First-principles data

alpha-As₂Te₃ (C2/m)
functional: r²SCAN with spin-orbit coupling
inversion energy by r2SCAN (negative if inverted): 0.48 eV

InGa2Te3 (C2/m)
functional: r²SCAN with spin-orbit coupling
inversion energy by r2SCAN (negative if inverted): 1.29 eV

zinc blende GaBi (F-43m)
functional: r²SCAN with spin-orbit coupling
inversion energy by r2SCAN (negative if inverted): -2.05 eV

TaBSe (R-3m)
functional: r²SCAN with spin-orbit coupling
inversion energy by r2SCAN (negative if inverted): 0.17 eV

Ag2HgSiTe4 (I-42m)
functional: r²SCAN with spin-orbit coupling
inversion energy by r2SCAN (negative if inverted): 0.14 eV

CdIn₄Sb₄S (R3m)
functional: r²SCAN with spin-orbit coupling
inversion energy by r2SCAN (negative if inverted): -0.18 eV

Ga₂Te₅ (I4/m)
functional: r²SCAN with spin-orbit coupling
inversion energy by r2SCAN (negative if inverted): 1.69 eV

AlGeTe₃ (R-3)
functional: r²SCAN with spin-orbit coupling
inversion energy by r2SCAN (negative if inverted): 1.33 eV

rhombohedral Bi₂Se₃ (R-3m)
functional: r²SCAN with spin-orbit coupling
inversion energy by r2SCAN (negative if inverted): 0.05 eV

rock salt LaP
functional: r²SCAN with spin-orbit coupling
inversion energy by r2SCAN (negative if inverted): 0.23 eV

La₇PBr₁₂ (R-3)
functional: r²SCAN with spin-orbit coupling
inversion energy by r2SCAN (negative if inverted): 0.06 eV

YPdGa (Pnma)
functional: r²SCAN with spin-orbit coupling
inversion energy by r2SCAN (negative if inverted): -1.23 eV

Pb₆Se₅ (C2/m)
functional: r²SCAN with spin-orbit coupling
inversion energy by r2SCAN (negative if inverted): -0.29 eV

ZrMoAl₆ (P4/mmm)
functional: r²SCAN with spin-orbit coupling
inversion energy by r2SCAN (negative if inverted): -2.49 eV

IrBi₂ (P2₁/c)
functional: r²SCAN with spin-orbit coupling
inversion energy by r2SCAN (negative if inverted): 0.36 eV

Ba₅Bi₂O₂ (P4/mmm)
functional: r²SCAN with spin-orbit coupling
inversion energy by r2SCAN (negative if inverted): 0.01 eV